Computed values

Crystal, Symmetry, Case, Method, Remark, Result
H2Mg2SiO5, Imm2, +2% biaxial strain in the (001) plane, r²SCAN, doubtful, harmonic mean of the directional hole effective masses 6.251 m_0
ordered SnGe1.5Si0.5N4, Cm, -, PW91, -, harmonic mean of the directional hole effective masses 0.846 m_0
Sc2Se2Te, -, "2D slab, +1.5% in-plane biaxial strain", GGA-PBE, -, harmonic mean of the directional hole effective masses 0.290 m_0; energy relative to the unstrained structure 3.455 meV per atom; average in-plane stress (tensile positive) 1.390 N/m
Ruddlesden-Popper Sr2TiO4, I4/mmm, at 8 GPa, r²SCAN, -, harmonic mean of the directional hole effective masses 1.457 m_0
Al6P5As, P3m1, 1 GPa, GGA-PBE, -, harmonic mean of the directional hole effective masses 0.393 m_0
TaVO5, P2_1/m, "biaxial ε∥ = +2.4%, (001) plane", GGA-PBEsol, -, harmonic mean of the directional hole effective masses 2.301 m_0; mean in-plane normal stress in the tension-positive convention 4.557 GPa
SnO, Cmc2_1, 2 GPa, DFT-LDA, doubtful, harmonic mean of the directional hole effective masses 0.793 m_0
ordered Ba0.5Sr0.5ZrO3, Amm2, -, DFT-LDA, -, harmonic mean of the directional hole effective masses 1.246 m_0